Simulation summary

formula, space group, system, functional, remark, square-wire resistivity at 295 K and 5 nm linewidth [μΩ·cm], square-wire resistivity at 295 K and 10 nm linewidth [μΩ·cm], square-wire resistivity at 295 K and 20 nm linewidth [μΩ·cm]
Ni₃Sn₄ intermetallic, #12, "J ∥ [01-1] on (011), single crystal, Fuchs-Sondheimer-type diffuse surfaces with p = 0", r2SCAN + a Boltzmann size-effect model, not checked against measurements; its bulk resistivity comes from a calculation that missed its lab check, 41.8, 26.5, 18.9